DFT results

gas-phase reaction GaF3(NHMe2) → GaF3 + HNMe2
functional: PBE0-D3(BJ)
Ga-N distance to the leaving ligand in the reactant: 2.028 Å
total Wiberg-Mayer bond order to the leaving ligand: 0.45
relaxed force constant of the bond that breaks: 150 N/m
Bader charge on the leaving ligand in the reactant: 0.19 e
electronic dissociation energy to unrelaxed fragments: 217 kJ/mol

the gas-phase protolysis TiF4 + HN(CH3)2 → Ti(N(CH3)2)F3 + HF
functional: transition-state theory with Eckart tunneling on PBE0-D3(BJ)//ωB97X-D3(BJ)
remark: the same calculation in ωB97M-V missed its lab check on rates
log10 of the rate constant in cm³ molecule⁻¹ s⁻¹ (100 °C, high-pressure limit): -21.8
log10 of the rate constant in cm³ molecule⁻¹ s⁻¹ (200 °C, high-pressure limit): -20.1
log10 of the rate constant in cm³ molecule⁻¹ s⁻¹ (300 °C, high-pressure limit): -19.0
log10 of the rate constant in cm³ molecule⁻¹ s⁻¹ (400 °C, high-pressure limit): -18.1

the second intermediate in the aqueous cleavage of the Si-Si bond of Si(OH)3-SiH3 (a cluster model of silicon) by OH⁻, 6 further explicit waters, etchant at 1 mol/L, associative path; at this point: with the bond broken and a new group on the center
functional: ωB97M-V/SMD//B3LYP-D4
intrinsic atomic orbital charge on the central Si: 1.93 e
intrinsic atomic orbital charge on the leaving Si: -0.28 e

gas-phase reaction PtI4 → PtI3 + I
functional: PBE0-D3(BJ)
remark: a species has a lower, rearranged form
Pt-I distance to the leaving ligand in the reactant: 2.591 Å
total Wiberg-Mayer bond order to the leaving ligand: 0.49
relaxed force constant of the bond that breaks: 96 N/m
Bader charge on the leaving ligand in the reactant: -0.09 e
electronic dissociation energy to unrelaxed fragments: 170 kJ/mol